First-principles data

formula, symmetry, case, method, remark, result
AlCdAsSe, "Pmn21, #31", -, DFT (r2SCAN), -, net magnetization 0.00 Bohr magnetons per atom
Fe3MnBi4O12, "P1, #1", -, r2SCAN+U, -, volume per atom 13.4 Å³/atom
Zn4Si2O9H2, "Cm, #8", -, DFT (r2SCAN), -, mass per unit volume 3.42 g cm⁻³; signed distance to the hull of all other phases (positive above) 18 meV atom⁻¹; atomisation energy per atom 4.70 eV per atom
AuRbO2, "Cmcm, #63", -, hybrid DFT (HSE06), -, calculated smallest valence-to-conduction band separation at the same k-point 3.75 eV
CsSb2S4, "P-1, #2", -, DFT (r2SCAN), -, mass per unit volume 4.00 g cm⁻³; signed distance to the hull of all other phases (positive above) -3 meV atom⁻¹; atomisation energy per atom 3.15 eV per atom
ZrNiSb, Pnma, -, DFT (LDA), -, net magnetization 0.00 Bohr magnetons per atom
MgCa2SrSi2O8, "P-3, #147", -, DFT (r2SCAN), -, bulk modulus B_0 116 GPa
spinel cadmium thiochromite, -, -, r2SCAN+DMFT at 600 K with a fixed double counting, -, magnetic-ion contribution to the states at the poorer edge of the DMFT gap (0 if there is no gap or a wide band sets it) 33 %; average long-lived magnetic moment of the Cr atoms from DMFT 3.08 Bohr magnetons
TaFeGe, Pnma, -, DFT (PBEsol), -, bulk modulus B_0 227 GPa
Ca4Rh7Bi6, Im-3m, (211) surface, DFT (r2SCAN), -, vacuum work function 3.57 eV
La2Te2S, "Cmc21, #36", -, G0W0 with the Wannier-Mott model (from r2SCAN), with the binding by the Wannier-Mott model, calculated E_g^opt (G0W0+BSE) 2.22 eV; energy of the lowest-lying direct excitonic state at the G₀W₀+BSE level 2.25 eV
Ba3NaSbO6, "R-3c, #167", -, DFT (r2SCAN), -, volume per atom 16.6 Å³/atom
SiPN3, "P21, #4", -, r2SCAN+rVV10, -, ε(0) 7.6
SrScPt, P4/nmm, -, r2SCAN+rVV10, -, mass per unit volume 6.80 g cm⁻³; signed distance to the hull of all other phases (positive above) 15 meV atom⁻¹; atomisation energy per atom 4.93 eV per atom; electronic density of states at the Fermi level N(E_F) 1.02 per eV per atom
CdCrO5As, "C2/c, #15", -, r2SCAN+U, -, maximum local moment m_max 2.33 Bohr magnetons; magnetisation μ_0M 0.00 T; energy gain of the FM state over the most stable alternative spin configuration -25 meV per magnetic atom
ZnMg2S3, "Cmc21, #36", -, r2SCAN+rVV10, -, formation energy -1.42 eV per atom